Within r²SCAN-D4/SMD//B3LYP-D4, the aqueous oxidation of the Si-H bond of SiH(SiH3)2-H (a cluster model of silicon) by H2O2 with HCl (3 further explicit waters, etchant at 1 mol/L, its parts already together, one-step oxidation) (remark: this method missed its lab check) is found to have a reactant-complex free energy at 25 °C, referenced to the free reactants of 32.3 kJ/mol, a Gibbs energy of the transition state relative to the separated reactants (Si-O forms, H-O forms, Si-H breaks, O-O breaks and H transfer, 25 °C) of 86.3 kJ/mol and a product-complex free energy at 25 °C, referenced to the free reactants of -395.6 kJ/mol. atomic H adsorbed on fluorinated monoclinic ZrO2(-111), with 18.0 F per nm² (coverage 0.75 per nm²) was studied in rev-vdW-DF2//r²SCAN+rVV10 (remark: not checked against measurements; the surface is metastable, as it has a lower form; a bond of the surface opens), where its ΔE_ads (negative means binding) equals -1.23 eV and its E_ad referenced to 0.5 H2 equals 1.20 eV. An O atom (bonded to 1 Ga and 3 Zn at 1.85 to 2.25 Å) in amorphous oxide with a metal composition of In:Ga:Zn = 1:3:2 (non-defective cell, melt-quench realization 4) was studied in r²SCAN (remark: such values missed their lab check; a learned potential made the glass), where its ¹⁷O quadrupole coupling C_Q (eQV_zz/h) equals -1.75 MHz and its η (EFG) equals 0.88. Si (Fd-3m) doped with 1.56 at.% substitutional In (7.7×10²⁰ cm⁻³) (non-SOC calculation, ordered array of neutral impurities, host at its undoped r2SCAN lattice constants) was studied in LAK on r²SCAN geometries (remark: not checked against measurements), where its spectral weight of the unfolded band at the Fermi surface equals 67 %, its In contribution to the band at the Fermi level equals 12 % and its host band weight on the substitution site before doping (at the Fermi surface) equals 1.6 %. a free-standing Hf0.5Zr0.5O2 slab (parent phase: polar orthorhombic Pca21, orientation: (111), cation layers: 8) (polar c axis, alternating Hf/Zr planes, 4 × (O → 2 F) per 45 Å² surface cell on each side) was studied in r²SCAN+rVV10 (remark: not checked against measurements), where its bulk energy of the parent phase with respect to monoclinic P21/c bulk equals 38.7 meV per cation, its E_vac at the face with positive polarisation charge referenced to E_vac at the face with negative polarisation charge equals -2.82 eV and its IE shift vs. bare film (from bulk E_v, avg. of both faces) equals 1.89 eV. Within r²SCAN, an O atom (bonded to 2 In and 1 Ga; 3.59 Å from the defect) at an O vacancy holding two H (charge +2; as one H on metal and a hydroxyl; the missing O was bonded to 3 In and 1 Zn; nearest metals In at 1.8 Å, Zn at 2.0 Å, In at 2.4 Å, In at 2.6 Å and Ga at 3.5 Å) in a-InGaZnO4 (remark: not checked against measurements; a learned potential made the glass; includes a lasting rearrangement of the glass; without the cell's charged background, about 0.2 eV higher per unit of positive charge; with the core hole its sign may differ) is found to have an initial-state O 1s core-level shift (CLS) from the mean O binding energy in the defect-free film of -0.12 eV and an initial-state oxygen 1s core-electron binding energy minus that of the same atom without the defect of -0.02 eV. Within GGA-PBEsol, wurtzite Al0.75Sc0.25N:Ge with 18.8% cation-site substitution and 6.25% of cation sites vacant for charge compensation (no applied stress, one SQS realization with cell contents Al24Sc12Ge9N48) (remark: the same calculation in HSE06 missed its lab check) is found to have a computed energy band gap (counting any defect levels) of 2.28 eV. Within r²SCAN+rVV10, one CO2 molecule in carbon-doped oxide (SiCOH) with two CH3 for every three Si (amorphous Si27C18O45H54 model) (at the saddle point of the hop through one cell's limiting aperture, centered 1.68 Å from the closest atom of the undeformed glass, nearest contact O–H 2.33 Å) (remark: the glass is a bond-switching model) is found to have a net Bader charge on the molecule of -0.03 e, a maximum bond length in the molecule of 1.168 angstrom, a largest single-atom displacement of the glass network of 1.21 angstrom and a glass-network distortion energy ΔE_dist of 0.29 eV.